Q: What does HSE06 + SOC give for electrons in Cu2InGaS4 (I-4)?
A: The largest ratio of power factor to scattering time at room temperature is 1.7 ×10¹⁰ W/(m K² s), the largest ratio of power factor to scattering time at 600 K is 4.5 ×10¹⁰ W/(m K² s) and the largest ratio of power factor to scattering time at 900 K is 8.0 ×10¹⁰ W/(m K² s).

Task: estimate the HSE06 + SOC result for valence-band holes in m-MgB12C2.
Answer: max. power factor/τ (Seebeck magnitude ≥ 100 μV/K, T = 300 K) 19 ×10¹⁰ W/(m K² s)

Q: What does HSE06 + SOC give for valence-band holes in orthorhombic RbAuTe (Pmma)?
A: The largest ratio of power factor to scattering time at room temperature is 13 ×10¹⁰ W/(m K² s), the largest ratio of power factor to scattering time at 600 K is 28 ×10¹⁰ W/(m K² s) and the largest ratio of power factor to scattering time at 900 K is 38 ×10¹⁰ W/(m K² s).

Task: estimate the HSE06 + SOC result for n-type carriers in monoclinic Ag5ScF8 (C2).
Answer: largest ratio of power factor to scattering time at room temperature 3.1 ×10¹⁰ W/(m K² s), largest ratio of power factor to scattering time at 600 K 8.6 ×10¹⁰ W/(m K² s) and largest ratio of power factor to scattering time at 900 K 16 ×10¹⁰ W/(m K² s)

Q: What does HSE06 + SOC give for n-type carriers in orthorhombic CaSnO3 (Imma)?
A: The largest ratio of power factor to scattering time at room temperature is 2.5 ×10¹⁰ W/(m K² s), the largest ratio of power factor to scattering time at 600 K is 7.0 ×10¹⁰ W/(m K² s) and the largest ratio of power factor to scattering time at 900 K is 13 ×10¹⁰ W/(m K² s).

Task: estimate the r2SCAN + SOC result for valence-band holes in tetragonal LaYS2F2 (P4mm).
Answer: largest ratio of power factor to scattering time at room temperature 13 ×10¹⁰ W/(m K² s), largest ratio of power factor to scattering time at 600 K 39 ×10¹⁰ W/(m K² s) and largest ratio of power factor to scattering time at 900 K 62 ×10¹⁰ W/(m K² s)

Q: What does HSE06 give for holes in Tb2MgGe2 (P4/mbm)?
A: The largest ratio of power factor to scattering time at room temperature is 0.12 ×10¹⁰ W/(m K² s), the largest ratio of power factor to scattering time at 600 K is 0.21 ×10¹⁰ W/(m K² s) and the largest ratio of power factor to scattering time at 900 K is 0.39 ×10¹⁰ W/(m K² s).

Task: estimate the r2SCAN + SOC result for holes in Na2Sn(C2O4)2 (C2/c).
Answer: largest ratio of power factor to scattering time at room temperature 13 ×10¹⁰ W/(m K² s), largest ratio of power factor to scattering time at 600 K 15 ×10¹⁰ W/(m K² s) and largest ratio of power factor to scattering time at 900 K 13 ×10¹⁰ W/(m K² s)

Task: estimate the r2SCAN + SOC result for n-type carriers in rhombohedral Rb2SrCr2O8 (R-3m).
Answer: largest ratio of power factor to scattering time at room temperature 12 ×10¹⁰ W/(m K² s), largest ratio of power factor to scattering time at 600 K 12 ×10¹⁰ W/(m K² s) and largest ratio of power factor to scattering time at 900 K 12 ×10¹⁰ W/(m K² s)

Q: What does r2SCAN + SOC give for electrons in Sr4PdO6 (R-3c)?
A: The largest ratio of power factor to scattering time at room temperature is 19 ×10¹⁰ W/(m K² s), the largest ratio of power factor to scattering time at 600 K is 26 ×10¹⁰ W/(m K² s) and the largest ratio of power factor to scattering time at 900 K is 26 ×10¹⁰ W/(m K² s).

Q: What does r2SCAN + SOC give for valence-band holes in monoclinic C2H10Li2N2O8S2 (C2/c) (remark: The holes are so heavy that they may hop rather than move in bands, which the calculation assumes)?
A: The largest ratio of power factor to scattering time at room temperature is 5.3 ×10¹⁰ W/(m K² s), the largest ratio of power factor to scattering time at 600 K is 6.3 ×10¹⁰ W/(m K² s) and the largest ratio of power factor to scattering time at 900 K is 6.2 ×10¹⁰ W/(m K² s).

Q: What does r2SCAN + SOC give for n-type carriers in rhombohedral SiP2Se6 (R3)?
A: The largest ratio of power factor to scattering time at room temperature is 14 ×10¹⁰ W/(m K² s), the largest ratio of power factor to scattering time at 600 K is 23 ×10¹⁰ W/(m K² s) and the largest ratio of power factor to scattering time at 900 K is 27 ×10¹⁰ W/(m K² s).

Task: estimate the HSE06 + SOC result for valence-band holes in orthorhombic BaSrMgP2 (Cmc21).
Answer: largest ratio of power factor to scattering time at room temperature 6.7 ×10¹⁰ W/(m K² s), largest ratio of power factor to scattering time at 600 K 19 ×10¹⁰ W/(m K² s) and largest ratio of power factor to scattering time at 900 K 30 ×10¹⁰ W/(m K² s)

Task: estimate the r2SCAN + SOC result for n-type carriers in orthorhombic Cs2PdSb2 (Cmcm) (remark: The undoped crystal's own electrons and holes change the coefficient by 10 μV/K or more up to 10¹⁹ per cm³ at 900 K, and the second set's often at heavier doping and lower temperature too. Those values hang on the gap, and on giving electrons and holes the same relaxation time. HSE06 gives these bands a gap of 1.23 eV).
Answer: largest ratio of power factor to scattering time at room temperature 14 ×10¹⁰ W/(m K² s), largest ratio of power factor to scattering time at 600 K 33 ×10¹⁰ W/(m K² s) and largest ratio of power factor to scattering time at 900 K 47 ×10¹⁰ W/(m K² s)

Task: estimate the r2SCAN + SOC result for n-type carriers in monoclinic Na3P3O6N3H3·H2O (C2).
Answer: largest ratio of power factor to scattering time at room temperature 3.0 ×10¹⁰ W/(m K² s), largest ratio of power factor to scattering time at 600 K 8.4 ×10¹⁰ W/(m K² s) and largest ratio of power factor to scattering time at 900 K 15 ×10¹⁰ W/(m K² s)

Task: estimate the r2SCAN + SOC result for electrons in CsGa3 (I-4m2) (remark: The undoped crystal's own electrons and holes change the coefficient by 10 μV/K or more up to 10¹⁹ per cm³ at 600 K and up to 10²⁰ at 900 K, and the second set's often at heavier doping and lower temperature too. Those values, of which some even have their sign reversed, hang on the gap, and on giving electrons and holes the same relaxation time. r2SCAN usually makes a gap too narrow. HSE06 gives these bands a gap of 0.43 eV).
Answer: max. power factor/τ (Seebeck magnitude ≥ 100 μV/K, T = 600 K) 27 ×10¹⁰ W/(m K² s)